DFT results

Crystal	Symmetry	Case	Functional	Spin population summed over all Li atoms [electrons]	Spin population summed over all Mg atoms [electrons]	Spin population summed over all O atoms [electrons]	Spin population summed over all Zn atoms [electrons]
wurtzite ZnO	P63mc	Li on Zn's site next to Mg on Zn's site, charge 0, spin 1/2, about Cs symmetry	HSE06	0.00	0.00	0.97	0.03